First-principles data

[HISS] α-quartz GeO2, substitutional Mg on the Ge site (MgGe), total magnetization 4 μB (charge +2) and 3 μB (charge +1), defect in a metastable atomic configuration at charges +2 and +1 (remark: the same atoms are lower as another defect; this method missed its lab check): transition level above valence band (+2/+1) = 1.25 eV, transition level below conduction band (+2/+1) = 5.66 eV
[DD-RSH-CAM] monoclinic Al7BN8 in Cm, interstitial Cl atom (Cl_i), chemically ordered alloy (remark: a lower state may be missing; the carriers may be the host's own; a charge may not be stable; this method missed its lab check): transition level above valence band (-1/-3) = 5.53 eV, transition level below conduction band (-1/-3) = 0.36 eV
[rev-vdW-DF2] F adatom at the S surface of suspended single-layer Janus 2H-WSSe (remark: such values missed their lab check): transition level above valence band (+1/0) = 0.38 eV, transition level below conduction band (+1/0) = 1.37 eV, transition level relative to the vacuum level (+1/0) = -5.26 eV, transition level above valence band (0/-1) = 0.96 eV, transition level below conduction band (0/-1) = 0.79 eV, transition level relative to the vacuum level (0/-1) = -4.68 eV
[r2SCAN meta-GGA] diamond cubic Si, Li–Pt complex (Li_i–Pt_Si), lowest-energy configuration for each charge state (remark: the spin is unsure): transition level above valence band (0/-1) = 0.70 eV, pressure coefficient of the transition level's height above the valence band (0/-1) = 2 meV/GPa, pressure coefficient of the transition level's depth below the conduction band (0/-1) = -20 meV/GPa
[HISS] anatase TiO2 in I4_1/amd, substitutional vanadium on the Ti site, μ_tot(q = +2) = 1 μB, μ_tot(q = +1) = 0 μB (remark: the same atoms are lower as another defect; the host itself traps this carrier about as well; this method missed its lab check): transition level above valence band (+2/+1) = 1.25 eV, transition level below conduction band (+2/+1) = 3.21 eV
[HSE06 hybrid DFT] α-As2Se3, substitutional Au on the As site (AuAs), 4e position, CN = 3 (Se), average neighbour distance 2.43 Å (remark: spin-orbit coupling matters here, and is left out; less sure for a partly filled d or f shell; a lower state may be missing): transition level above valence band (+2/0) = 0.48 eV, transition level below conduction band (+2/0) = 1.56 eV, transition level above valence band (0/-1) = 0.82 eV, transition level below conduction band (0/-1) = 1.22 eV
[HSE06 hybrid DFT] tetragonal HfO2, substitutional Al on the Hf site (AlHf) (remark: the host's gap may be too narrow; not checked against measurements): transition level above valence band (+1/-1) = 1.59 eV, transition level below conduction band (+1/-1) = 4.74 eV
[DD-RSH-CAM + a hydrogenic model with r2SCAN's band mass] cubic ordered In0.75Al0.25As in P-43m, interstitial K atom (K_i), chemically ordered alloy (remark: a lower state may be missing; spin-orbit coupling matters here, and is left out; this method missed its lab check): transition level above valence band (+1/0) = 1.15 eV, transition level below conduction band (+1/0) = 0.00 eV
[HSE06 hybrid DFT] zinc-blende ZnSe, vacancy–vacancy complex (VZn–VSe), lowest-energy configuration for each charge state (remark: not checked against measurements): transition level above valence band (0/-2) = 2.17 eV, pressure coefficient of the transition level's height above the valence band (0/-2) = -128 meV/GPa, pressure coefficient of the transition level's depth below the conduction band (0/-2) = 200 meV/GPa
[DD-r2SCAN] 4H-SiC, Sc–B complex (ScSi–BC), lowest-energy configuration for each charge state (remark: the pair may not be bound; its two charges lie on unlike sites or axes; not checked against measurements): transition level above valence band (-1/-2) = 2.62 eV, pressure coefficient of the transition level's height above the valence band (-1/-2) = 7 meV/GPa, pressure coefficient of the transition level's depth below the conduction band (-1/-2) = -4 meV/GPa
[HISS] ordered Hf0.5Zr0.5O2 in Pc, substitutional C on the O site (CO), on the O site with 2 Hf + 2 Zr neighbours at a mean 2.19 Å, and after electron capture on the O site with 2 Hf + 2 Zr neighbours at a mean 2.19 Å, net spin 0 μB at charge +4 and 1 μB at charge +3, metastable at charge +3 (remark: it has rearranged away from the named sites; this method missed its lab check): transition level above valence band (+4/+3) = 4.93 eV, transition level below conduction band (+4/+3) = 1.56 eV
[r2SCAN meta-GGA] extra Mo atom in amorphous sp²-bonded BN, averaged over the lowest-energy site in each cell (remark: not checked against measurements; the glass is a bond-switching model): transition level above valence band (+2/+1) = 0.73 eV, transition level above valence band (+1/0) = 1.42 eV
[dielectric-dependent range-separated hybrid r2SCAN] In_Se defect in a free-standing 1T-PtSe2 monolayer (remark: an unsure charge correction; such values missed their lab check): transition level above valence band (-1/-2) = 2.65 eV, transition level below conduction band (-1/-2) = -0.17 eV, transition level relative to the vacuum level (-1/-2) = -3.79 eV
[r2SCAN with HSE06 band edges + a polaron self-interaction correction] Al8SbAs7 in F-43m, Mg on Al's site, an ordered alloy, on the 16e site with 3 As + 1 Sb neighbours at a mean 2.49 Å (remark: may be too deep; this method missed its lab check): transition level above valence band (0/-1) = 0.46 eV, transition level below conduction band (0/-1) = 1.19 eV
[G0W0@r2SCAN + r2SCAN+rVV10 relaxation energies] monoclinic BiSbTe3 in P2/m, interstitial Mo atom (Mo_i), chemically ordered alloy (remark: an unsure finite-size correction; a lower state may be missing; spin-orbit coupling matters here, and is left out; less sure for a partly filled d or f shell; not converged with the cell's size; not checked against measurements): transition level above valence band (+1/0) = 0.41 eV
[r2SCAN with HSE06 band edges] zinc-blende BP in F-43m, interstitial Au atom (Au_i) (remark: a lower state may be missing; not converged with the cell's size; spin-orbit coupling matters here, and is left out; less sure for a partly filled d or f shell): transition level above valence band (0/-1) = 1.71 eV, transition level below conduction band (0/-1) = 0.25 eV
[HSE06 hybrid DFT] zinc-blende ZnS, interstitial Mn atom (Mn_i) (remark: a lower state may be missing; less sure for a partly filled d or f shell; the host's gap may be too narrow; this method missed its lab check): transition level above valence band (+2/+1) = 2.32 eV, transition level below conduction band (+2/+1) = 1.06 eV
[rev-vdW-DF2] free-standing hexagonal BN monolayer with one N atom replaced by Ag (remark: such values missed their lab check): transition level above valence band (+2/+1) = -1.34 eV, transition level relative to the vacuum level (+2/+1) = -7.31 eV, transition level above valence band (+1/0) = 0.64 eV, transition level relative to the vacuum level (+1/0) = -5.33 eV
[r2SCAN+rVV10] Co on Zr's site in free-standing monolayer 1T-ZrSe2 (remark: depends on the cell's size; a carrier spreads over the cell; such values missed their lab check): transition level above valence band (0/-1) = 0.16 eV, transition level below conduction band (0/-1) = 0.68 eV, transition level relative to the vacuum level (0/-1) = -5.83 eV
[r2SCAN with HSE06 band edges] luzonite Ga3AlAs4 in P-43m, Sb on Al's site, an ordered alloy: transition level above valence band (+2/+1) = 0.80 eV, transition level below conduction band (+2/+1) = 0.87 eV, transition level above valence band (+1/0) = 1.26 eV, transition level below conduction band (+1/0) = 0.41 eV
[G0W0@r2SCAN + r2SCAN relaxation energies] Cu2O in Pn-3m, Nb on Cu's site (remark: spin-orbit coupling matters here, and is left out; less sure for a partly filled d or f shell; a charge may not be stable; not converged with the cell's size; not checked against measurements): transition level above valence band (-1/-2) = 1.79 eV
[G0W0@r2SCAN + r2SCAN relaxation energies] cubic ordered In0.25Al0.75P in P-43m, substitutional Pt on the Al site (PtAl), chemically ordered alloy (remark: spin-orbit coupling matters here, and is left out; less sure for a partly filled d or f shell; a charge may not be stable; the host's gap may be too narrow; a doubtful quasiparticle; not converged with the cell's size; not checked against measurements): transition level above valence band (+2/+1) = 0.14 eV
[DD-r2SCAN] sinoite (Si2N2O), substitutional Bi on the Si site (BiSi), total magnetization (μB): 1 for q = -2, 0 for q = -3, metastable minimum for q = -2 (remark: it has rearranged away from the named sites; one charge is never the lowest (negative U); the same atoms are lower as another defect): transition level above valence band (-2/-3) = 6.39 eV, transition level below conduction band (-2/-3) = 1.66 eV
[DD-RSH-CAM] rhombohedral LiNbO3 in R3c, substitutional Rh on the Nb site (RhNb) (remark: less sure for a partly filled d or f shell; a charge may not be stable; the carriers may be the host's own): transition level above valence band (+3/+2) = 1.71 eV, transition level below conduction band (+3/+2) = 4.48 eV
[HISS] monoclinic ZrO2 in P21/c, interstitial O, net spin 1 μB at charge +1 and 0 μB at charge 0 (remark: one charge is never the lowest (negative U); this method missed its lab check): transition level above valence band (+1/0) = 1.40 eV, transition level below conduction band (+1/0) = 4.74 eV
[r2SCAN+rVV10 on r2SCAN geometries] an extra Sb atom in amorphous Si3N4, mean over cells' lowest sites (remark: not checked against measurements; a learned potential made the glass; charge or spin leaves the guest in some cells; the guest binds to a flaw of the glass in some cells): transition level above valence band (+1/0) = 1.63 eV
[DD-r2SCAN] alpha-Al2O3, substitutional C on the Al site (CAl), μ_tot(q = -2) = 1 μB, μ_tot(q = -3) = 2 μB (remark: one charge is never the lowest (negative U); the spin is unsure): transition level above valence band (-2/-3) = 6.91 eV, transition level below conduction band (-2/-3) = 3.24 eV
[DD-RSH-CAM + a hydrogenic model with r2SCAN's band mass] B1 PbSe, substitutional Ir on the Pb site (IrPb) (remark: spin-orbit coupling matters here, and is left out; less sure for a partly filled d or f shell; this method missed its lab check): transition level above valence band (+1/0) = 0.54 eV, transition level below conduction band (+1/0) = 0.00 eV
[PBEsol on r2SCAN geometries] interstitial In in amorphous Ga2O3, averaged over the lowest-energy site in each cell (remark: not checked against measurements; a learned potential made the glass; charge or spin leaves the guest in some cells; a charge between them is left out, as it didn't stay on the guest): transition level above valence band (+3/+1) = 1.31 eV
[HISS] hexagonal La2O3 in P-3m1, substitutional Co on the La site (CoLa), μ_tot(q = +1) = 5 μB, μ_tot(q = 0) = 4 μB (remark: this method missed its lab check): transition level above valence band (+1/0) = 1.04 eV, transition level below conduction band (+1/0) = 4.86 eV
[HSE06 hybrid DFT] cubic BAs, substitutional Rh on the B site (RhB) (remark: less sure for a partly filled d or f shell; a charge may not be stable): transition level above valence band (+2/+1) = 0.01 eV, transition level below conduction band (+2/+1) = 1.82 eV
[DD-r2SCAN] diamond (C), Au substitutional (AuC), μ_tot(q = +2) = 1 μB, μ_tot(q = +1) = 2 μB (remark: the spin is unsure): transition level above valence band (+2/+1) = 0.70 eV, transition level below conduction band (+2/+1) = 4.88 eV